DFT results

| compound | symmetry | method | result |
|---|---|---|---|
| CaHgF6 | R-3 | r²SCAN | hole effective mass in the ab plane 10 m_0; hole mass parallel to the c-axis 9.9 m_0 |
| ordered NaNbSe0.5S1.5 | P3m1 | r²SCAN | hole effective mass in the ab plane 0.78 m_0; hole mass parallel to the c-axis 0.55 m_0 |
| Na3CeU2N6 | C2/m | r²SCAN | hole effective mass at 21° from [10−1] 17 m_0; m*h,b 41 m_0 |
| scandium(III) phosphate | P6422 | r²SCAN | hole effective mass in the ab plane 5.5 m_0; hole mass parallel to the c-axis 4.4 m_0 |
| K2LiAgTe2 | Ibam | r²SCAN+rVV10 | hole mass parallel to the c-axis 0.59 m_0; mh* (∥ a) 0.69 m_0; m*h,b 24 m_0 |
| LuWO4 | I41/a | r²SCAN+U | hole effective mass in the ab plane 4.1 m_0; hole mass parallel to the c-axis 2.1 m_0 |
| Ga3Te3I | Pnma | r²SCAN+rVV10 | mh* (∥ a) 1.2 m_0; m*h,b 1.4 m_0; hole mass parallel to the c-axis 5.8 m_0 |
| aluminum fluoride oxide | Pnma | r²SCAN | m*h,b 1.9 m_0; hole mass parallel to the c-axis 2.6 m_0 |
| Ag6BrCl5 | P3m1 | r²SCAN+rVV10 | hole effective mass in the ab plane 0.98 m_0; hole mass parallel to the c-axis 2.1 m_0 |
| Ni3Se4O10Cl2 | C2/m | r²SCAN+U | hole effective mass at 4 degrees from the direction perpendicular to the ab plane 1.4 m_0; effective hole mass along a direction 4° from the a axis 1.8 m_0; m*h,b 2.3 m_0 |
| Ag2HgIBr3 | Cm | r²SCAN+rVV10 | effective hole mass along a direction tilted 8° from the c axis 1.0 m_0; m*h,b 1.9 m_0; effective hole mass along a direction tilted 8° from the normal to the b–c plane 2.0 m_0 |
| BaMg2Bi2 | P-3m1 | r²SCAN+rVV10 | hole effective mass in the ab plane 0.35 m_0; hole mass parallel to the c-axis 0.60 m_0 |